Simulation summary

At the HSEsol level, rhombohedral SrEuAsI (space group R3m, No. 160) (+4.5% [1-100]/[0001] shear strain) shows a net spin moment of 1.8 μB per atom.

According to WC, rhombohedral BiRu2LaO6 (space group R32, No. 155) has a net spin moment of 0.2 μB per atom.

According to HSE06 hybrid DFT, CuTi4AlSe8 (space group F-43m) has a net spin moment of 0.3 μB per atom.

According to r2SCAN meta-GGA, tetragonal FeLi2Te2 (space group P-4m2, No. 115) ((001)-plane biaxial strain: -0.5%) (remark: not the ground state) has a net spin moment of 0.8 μB per atom.